Calculated properties

Q: What does HSE06 give for trigonal Sr3MnNb2O9 (space group P-3m1)?
A: The largest sphere-integrated Mn moment magnitude is 4.16 μB.